InGaAl2N4 (space group P1)
functional: PBEsol+D3(BJ)
remark: doubtful: it includes the strain energy of another functional's geometry
formation energy: -1.06 eV/atom

Au<sub>2</sub>BrF (space group No. 109)
functional: r2SCAN+D3(BJ)-ATM
remark: doubtful
mean electronic relative permittivity: 5.863
long-wavelength refractive index (mean over directions): 2.421

K2TiMoO6 (space group P4/mmm)
functional: DFT (r2SCAN)
density: 4.374 g/cm³
mean distance to the nearest neighbour: 2.082 Å
lattice constant a: 3.907 Å
lattice constant c: 7.911 Å
mean distance from the Ti site to its 6 nearest neighbours: 1.997 Å

t-HfO<sub>2</sub>, at p = 8 GPa
functional: BLYP
electron effective mass: 0.79 m_e